Within HSE06, SnZn2O4 [I-42d] is found to have a calculated energy band gap of 2.71 eV.

Within r2SCAN, Ca6Ge2O [Fm-3m] is found to have a ΔEf of -1.12 eV per atom.

zircon-type LuVO4 [I41/amd] (-1.2% uniaxial strain along [001]) was studied in PBEsol, where its calculated energy band gap equals 2.95 eV. As measured, unstrained LuVO4 (I41/amd) has a band gap of 3.8 eV (single crystal).

Within r2SCAN, NiTi2H2 [I4/mmm] is found to have an average volume per atom of 9.6 Å³ per atom.